Calculated properties

Compound, Case, Functional, Remark, Result
amorphous SiO2 with 4.1 OH/nm², "reaction [C8H17O3P]H* + MoO2Cl2 → [C8H17O3P]MoO2Cl* + HCl at a full inhibitor layer of octylphosphonic acid (bound by OctPO3H2 + OH* → PC8H18O3* + H2O; 4.1 per nm²), 1.45 nm² cell, gas at 10 Pa", transition-state theory on optB88-vdW//r2SCAN+rVV10, not checked against measurements; an unconfirmed saddle; one patch of a glass that a learned potential made; the slab has a lower form; with estimated vibrations, Arrhenius Ea of the reaction from the adsorbed state at 400 °C 0.84 eV; log10 of the rate constant from the adsorbed state in s⁻¹ at 400 °C 5.2; log10 of the reaction probability per impingement at T = 400 °C -8.1
amorphous HfO2 with 6.7 OH/nm², "reaction O-H* + InCp → O-In* + CpH (InCp = (cyclopentadienyl)indium) at a full inhibitor layer of (dimethylamino)trimethylsilane (bound by SiMe3(NMe2) + H* → SiC3H9* + C2H7N; 2.5 per nm²), less one molecule per cell,, 1.19 nm² cell, gas at 10 Pa", transition-state theory on r2SCAN+rVV10, not checked against measurements; one patch of a glass that a learned potential made; with estimated vibrations, Arrhenius Ea of the reaction from the adsorbed state at 250 °C 0.64 eV; log10(A / s⁻¹) for the reaction from the adsorbed state at 250 °C 12.7; log10 of the rate constant from the adsorbed state in s⁻¹ at 250 °C 6.5; log10 of the reverse rate constant in s⁻¹ at 250 °C 8.1; Arrhenius activation energy for desorption of the gaseous product at 250 °C 0.39 eV; log10(A_des / s⁻¹) for the gaseous product at 250 °C 16.0
bare TiN(100), "reaction Ru(tmm)(CO)3 → Ru(tmm)(CO)2* + CO* (Ru(tmm)(CO)3 = tricarbonyl(trimethylenemethane)ruthenium) at a full inhibitor layer of CF3C2H4SH (bound by CF3C2H4SH → C3H4SF3* + ½ H2; 5.6 per nm²), less one molecule per cell,, 1.78 nm² cell, gas at 10 Pa", transition-state theory on rev-vdW-DF2//r2SCAN+rVV10, "not checked against measurements; a structure isn't fully relaxed; from a constrained structure, not a true saddle; its electronic state is in doubt; with estimated vibrations", Arrhenius Ea of the reaction from the adsorbed state at 250 °C 3.29 eV; log10 of the rate constant from the adsorbed state in s⁻¹ at 250 °C -20.4